Calculated properties

PET-OMat-S (machine-learned potential) predicts that a neutral Ca vacancy in CaAu3Al7 in R-3c (44-atom cell, from the pure elements) has a formation energy of 2.83 eV.
DFT (r2SCAN) gives a neutral Te-site vacancy (V_Te) in Mg2SeTe in R3m (52-atom cell, μi = μi(pure element)) a formation energy of 3.57 eV.
DFT-PBEsol predicts that a neutral Ge-site vacancy (V_Ge) in Sn2GeSi in Ama2 (32-atom cell, μi = μi(pure element)) has a formation energy of -0.03 eV.
optB88-vdW predicts that a neutral S-site vacancy (V_S) (site 3 of 4) in WSTe in Cm (24-atom cell, μi = μi(pure element)) has a formation energy of 3.62 eV.
hybrid DFT (HSE06) gives a neutral Nb-on-Ti antisite defect (Nb_Ti) (next to 6 Nb and 8 Ti) in intermetallic TiNb in I4/mmm (32-atom simulation cell, Ti-rich chemical potentials) (remark: doubtful: it includes the strain energy of another functional's geometry) a formation energy of -0.44 eV.
r2SCAN+rVV10 predicts that a neutral Au-site vacancy (V_Au) (site 1 of 3) in intermetallic PtAu3 in Pmm2 (32-atom simulation cell, Pt-rich chemical potentials) has a formation energy of 0.60 eV.
DFT-PBEsol gives a neutral H-site vacancy (V_H) (site 2 of 2) in lithium rhodium hydride (Li3RhH4) in Cmcm (48-atom cell, μi = μi(pure element)) a formation energy of 1.57 eV.
DFT (LDA) gives a neutral Si vacancy (site 4 of 5) in SnSi5C2Ge4 in P1 (24-atom cell, from the pure elements) (remark: doubtful: it includes the strain energy of another functional's geometry) a formation energy of 0.19 eV.
DFT-PBEsol predicts that neutral O in an interstitial position (O_i) in lithium titanium nitride (Li2TiN2) in P-3m1 (45-atom cell, μi = μi(pure element)) (remark: doubtful) has a formation energy of 1.24 eV.
DFT (r2SCAN) gives a neutral Au-on-Zr antisite defect (Au_Zr) in intermetallic Zr3Pt2AuAl3 in P31m (54-atom cell, μi = μi(pure element)) a formation energy of 1.75 eV.
PET-OMAD-S (machine-learned potential) gives a neutral Sn-on-Se antisite defect (Sn_Se) in lanthanum tin selenide (LaSnSe) in I4/mmm (30-atom cell, μi = μi(pure element)) a formation energy of 1.53 eV.
AM05 predicts that a neutral F-site vacancy (V_F) (site 1 of 3) in cesium trifluorostannate in Pnma (40-atom cell, μi = μi(pure element)) (remark: doubtful: it includes the strain energy of another functional's geometry) has a formation energy of 5.20 eV.
hybrid DFT (HSE06) gives a neutral Ni-site vacancy (V_Ni) (13-fold site) in nickel arsenide (Ni5As2) in C2/c (28-atom simulation cell, Ni-rich chemical potentials) (remark: doubtful: it includes the strain energy of another functional's geometry) a formation energy of 0.54 eV.
AM05 gives a neutral Ni-site vacancy (V_Ni) in intermetallic MgHfNi4 in F-43m (24-atom cell, μi = μi(pure element)) (remark: doubtful: it includes the strain energy of another functional's geometry) a formation energy of 2.16 eV.
DFT-PBEsol predicts that a neutral Ga vacancy (site 3 of 5) in InGa5AlSb7 in Cm (42-atom cell, from the pure elements) has a formation energy of 2.00 eV.
DFT (r2SCAN) predicts that a neutral Pd-site vacancy (V_Pd) in palladium bismuth sulfide (PdBiS) in P213 (24-atom cell, μi = μi(pure element)) has a formation energy of 1.15 eV.
DFT-PBEsol predicts that a neutral Pd-site vacancy (V_Pd) in intermetallic Mg4Pt2PdAg in R-3m (32-atom cell, μi = μi(pure element)) has a formation energy of 1.21 eV.
hybrid DFT (HSE06) predicts that a neutral As-site vacancy (V_As) (next to 4 Ga) in Ga3BNAs3 in P1 (32-atom cell, μi = μi(pure element)) (remark: doubtful: it includes the strain energy of another functional's geometry) has a formation energy of 1.30 eV.
DFT (LDA) predicts that a neutral In-on-Te antisite defect (In_Te) in rock-salt indium(II) telluride (32-atom simulation cell, In-rich chemical potentials) (remark: doubtful: it includes the strain energy of another functional's geometry) has a formation energy of 0.18 eV.
BEEF-vdW predicts that a neutral Ti-on-Al antisite defect (Ti_Al) (next to 3 Al, 1 Cu and 8 Ti) in intermetallic Ti5Cu2Al3 in P-1 (30-atom cell, μi = μi(pure element)) (remark: doubtful: it includes the strain energy of another functional's geometry) has a formation energy of 1.09 eV.
SevenNet-0 (machine-learned potential) gives a neutral Sc-on-Ag antisite in Sc2AgSi2 in P4/mbm (30-atom cell, from the pure elements) a formation energy of -0.42 eV.
hybrid DFT (HSE06) gives neutral O in an interstitial position (O_i) in intermetallic Ti6NiBi2 in P31m (27-atom cell, μi = μi(pure element)) (remark: doubtful: it includes the strain energy of another functional's geometry) a formation energy of -4.13 eV.
PET-OMAD-S (machine-learned potential) predicts that a neutral Ag-site vacancy (V_Ag) (site 3 of 4) in intermetallic Ag7Al in P-1 (24-atom simulation cell, Ag-rich chemical potentials) has a formation energy of 0.90 eV.
SCAN+rVV10 gives a neutral As vacancy (site 2 of 2) in Ga4NAs3 in Amm2 (32-atom cell, from the pure elements) (remark: doubtful: it includes the strain energy of another functional's geometry) a formation energy of 1.78 eV.
r2SCAN+D3(BJ) gives a neutral Mg-site vacancy (V_Mg) (site 2 of 4) in intermetallic Mg8YZn4 in C2/m (52-atom cell, μi = μi(pure element)) (remark: doubtful) a formation energy of 1.30 eV.
DFT (r2SCAN) gives a neutral Ni-site vacancy (V_Ni) (12-fold site) in nickel indium telluride (Ni5InTe) in P4/mmm (28-atom cell, μi = μi(pure element)) a formation energy of 0.59 eV.
MS0 predicts that a neutral native Ga interstitial (Ga_i) in intermetallic Sc3PdGa5 in P31m (27-atom cell, μi = μi(pure element)) (remark: doubtful: it includes the strain energy of another functional's geometry) has a formation energy of 3.27 eV.
DFT (r2SCAN) predicts that a neutral La-site vacancy (v_La) in lanthanum vanadium rhodium arsenide (La2VRh3As4) in P-4m2 (30-atom cell, μi = μi(pure element)) has a formation energy of 4.68 eV.
DFT-PBEsol predicts that a neutral Hf-site vacancy (V_Hf) (site 2 of 2) in intermetallic Hf3TaFe4 in P4/mmm (32-atom cell, μi = μi(pure element)) has a formation energy of 3.50 eV.
PET-OMat-S (machine-learned potential) gives a neutral As-on-Al antisite defect (As_Al) in gallium aluminum arsenide (Ga3AlAs4) in Pmm2 (32-atom cell, μi = μi(pure element)) a formation energy of 2.18 eV.
DFT (r2SCAN) gives a neutral Ru-site vacancy (V_Ru) in LaRu2SiAs in I4mm (25-atom cell, μi = μi(pure element)) a formation energy of 1.78 eV.
r2SCAN+SOC predicts that a neutral In-site vacancy (V_In) (next to 2 N) in In6NPSb4 in Pmm2 (24-atom cell, μi = μi(pure element)) (remark: doubtful: it includes the strain energy of another functional's geometry) has a formation energy of 2.34 eV.